A-type lanthanum sesquioxide, (10-10)-oriented surface, terminated by a half layer of O over LaO, from the bulk band edges by r²SCAN => EA 0.70 eV; vs experimental value: La2O3 (P-3m1): electron affinity = 1.9 eV
NaBr·2H2O (P21/c), O on Br's site, in the growth that favours it most by r2SCAN+rVV10 with HSE06 band edges (remark: further charges may be stable) => defect formation energy at the valence band maximum (q = +1) 0.74 eV, defect formation energy at the valence band maximum (q = 0) 2.64 eV, defect formation energy at the valence band maximum (q = -1) 4.44 eV